Calculations on rhombohedral Ti$_2$Au$_2$C [R$\bar{3}$m, no. 166] with DFT-PBEsol yield a lowest zone-center optical phonon frequency (negative if imaginary) of 55.26 cm-1, a ρ$_{ph}$(300 K) in the ab plane of 41.67 μΩ·cm, a phonon-limited resistivity along the c axis at 300 K of 30.07 μΩ·cm, an electron-phonon coupling constant λ of 0.221 and an electron mean free path (EMFP) at 300 K of 6.975 nm.
Calculations on CdZrAg [P63/mmc] with DFT-PBEsol yield a lowest zone-center optical phonon frequency (negative if imaginary) of 48.51 cm-1, a ρ$_{ph}$(300 K) in the ab plane of 89.11 μΩ·cm, a phonon-limited resistivity along the c axis at 300 K of 12.64 μΩ·cm, an electron-phonon coupling constant λ of 0.431 and an electron mean free path (EMFP) at 300 K of 5.513 nm.
Calculations on tetragonal YRhBC [P4/nmm, no. 129] with DFT-PBEsol yield a lowest zone-center optical phonon frequency (negative if imaginary) of 105.2 cm-1, a ρ$_{ph}$(300 K) in the ab plane of 12.19 μΩ·cm, a phonon-limited resistivity along the c axis at 300 K of 17.71 μΩ·cm, an electron-phonon coupling constant λ of 0.317 and an electron mean free path (EMFP) at 300 K of 9.687 nm.
Calculations on Ta3Nb4 [I4/mmm] (-0.8% biaxial strain in the (001) plane) with DFT-PBEsol yield a lowest zone-center optical phonon frequency (negative if imaginary) of 39.22 cm-1.
Calculations on Al4SnSiS2 [I-4] with DFT (LDA) yield a lowest zone-center optical phonon frequency (negative if imaginary) of 89.75 cm-1.
With PET-OMAD-S+D3(BJ) (machine-learned potential), we obtain for monoclinic Rb$_2$TeBr$_4$I$_2$ [C2/m, no. 12] a lowest zone-center optical phonon frequency (negative if imaginary) of 21.50 cm-1.
Calculations on trigonal Zn$_2$Hg$_4$Se$_5$Te [P3m1, no. 156] (+1% (10$\bar{1}$0) biaxial strain) with DFT-PBEsol yield a lowest zone-center optical phonon frequency (negative if imaginary) of 17.24 cm-1.
Calculations on 2H-SnS$_2$ (+0.8% (10$\bar{1}$0) biaxial strain) with r2SCAN+D3(BJ) yield a lowest zone-center optical phonon frequency (negative if imaginary) of 204.4 cm-1.
With DFT-PBEsol, we obtain for tetragonal ScAl$_2$Si [I$\bar{4}$m2, no. 119] a lowest zone-center optical phonon frequency (negative if imaginary) of 141.2 cm-1, a ρ$_{ph}$(300 K) in the ab plane of 12.65 μΩ·cm, a phonon-limited resistivity along the c axis at 300 K of 13.39 μΩ·cm, an electron-phonon coupling constant λ of 0.298 and an electron mean free path (EMFP) at 300 K of 11.42 nm.
Calculations on Ba3PtO4 [I4/mmm] (-1% biaxial strain in the (001) plane) with PET-OMat-S+D3(BJ) (machine-learned potential) yield a lowest zone-center optical phonon frequency (negative if imaginary) of 29.83 cm-1.
With DFT-r2SCAN, we obtain for rhombohedral ordered MgS$_{0.8}$Te$_{0.2}$ [R3m, no. 160] a lowest zone-center optical phonon frequency (negative if imaginary) of 36.78 cm-1.
With DFT-PBEsol, we obtain for BaCaSe2 [P63/mmc] (on the lattice of BaCaS2) a lowest zone-center optical phonon frequency (negative if imaginary) of 66.47 cm-1, an average electronic part of the relative permittivity of 6.252, a long-wavelength refractive index n$_∞$ averaged over polarisation directions of 2.500 and a linear birefringence (e-ray index minus o-ray index) of 0.169.
Calculations on monoclinic ordered SrGaAlTe$_{0.5}$S$_{3.5}$ [Cm, no. 8] (under uniaxial strain of -1.2% in the [100] direction) with DFT-r2SCAN yield a lowest zone-center optical phonon frequency (negative if imaginary) of 49.14 cm-1, an average electronic part of the relative permittivity of 4.780 and a long-wavelength refractive index n$_∞$ averaged over polarisation directions of 2.186.
Calculations on cubic Li$_3$Sb (+3.6% [110]/[001] shear strain) with optPBE-vdW yield a lowest zone-center optical phonon frequency (negative if imaginary) of 145.3 cm-1.
With DFT-PBEsol, we obtain for tetragonal Rb$_2$CdCl$_2$Br$_2$ [I4/mmm, no. 139] a lowest zone-center optical phonon frequency (negative if imaginary) of 41.20 cm-1, an average electronic part of the relative permittivity of 3.109, a long-wavelength refractive index n$_∞$ averaged over polarisation directions of 1.763 and a linear birefringence (e-ray index minus o-ray index) of 0.003.
With DFT-r2SCAN, we obtain for tetragonal MgSe [P4$_2$/mnm, no. 136] a lowest zone-center optical phonon frequency (negative if imaginary) of 27.15 cm-1.
With DFT-HSE06, we obtain for CuSn2GaO4 [C2/m] a lowest zone-center optical phonon frequency (negative if imaginary) of 79.21 cm-1.
Calculations on tetragonal ordered PdNiGe$_{0.5}$Si$_{0.5}$ [P4mm, no. 99] with DFT-HSE06 yield a lowest zone-center optical phonon frequency (negative if imaginary) of 118.5 cm-1.
With DFT-PBEsol, we obtain for monoclinic HgTl$_2$PbBr$_4$ [C2/m, no. 12] (-1.5% (010) biaxial strain) a lowest zone-center optical phonon frequency (negative if imaginary) of 14.63 cm-1, an average electronic part of the relative permittivity of 6.514 and a long-wavelength refractive index n$_∞$ averaged over polarisation directions of 2.552.
With DFT-PBEsol, we obtain for orthorhombic VCo$_2$ [Immm, no. 71] a lowest zone-center optical phonon frequency (negative if imaginary) of 161.2 cm-1.
With DFT-r2SCAN, we obtain for orthorhombic ordered Ga$_{0.75}$Al$_{0.25}$Sb$_{0.5}$P$_{0.5}$ [Cmm2, no. 35] a lowest zone-center optical phonon frequency (negative if imaginary) of 70.96 cm-1, an average lattice thermal conductivity at 300 K of 23.33 W/(m K) and a κ$_l$,avg (300 K, no isotope scattering) of 24.03 W/(m K).
Calculations on monoclinic RbPBr$_6$ [C2/m, no. 12] (+3% (001) biaxial strain) with DFT (LDA) yield a lowest zone-center optical phonon frequency (negative if imaginary) of 27.91 cm-1.
Calculations on In3AlAs2Sb2 [P3m1] with DFT-PBEsol yield a lowest zone-center optical phonon frequency (negative if imaginary) of 25.93 cm-1.
Calculations on trigonal TaVN [P$\bar{3}$m1, no. 164] with PET-MAD-S 1.6 (machine-learned potential) yield a lowest zone-center optical phonon frequency (negative if imaginary) of 48.51 cm-1.